Calculated properties

| crystal | case | method | remark | surface-normal component of the infrared intensity per cell [km/mol] |
|---|---|---|---|---|
| amorphous SiO₂ slab bearing 4.1 OH per square nanometer of surface | band of the torsion of CH3 bonded to N (mixed with the skeletal bend at Si bonded to two C, N and O; skeletal bend at Si bonded to four O; 2 modes per cell) at the reacting site after the step O-H* + SiMe3(NMe2) → O-SiMe2(NMe2)* + CH4, 1.5 nm² supercell | rev-vdW-DF2 | not checked against measurements; one small patch, and a learned potential made the glass; the product may have lower forms; less sure, as it couples to atoms that were held | 1.2 |
| pristine Si(001)(2×1) | band of the wag of PH2 bonded to Si (one mode per cell) at the reacting site after the step PH3(g) → PH2* + H* (at the two atoms of one dimer (bare Si and bare Si)), 2.4 nm² supercell | rev-vdW-DF2 | not checked against measurements; the product may have lower forms | 1.5 |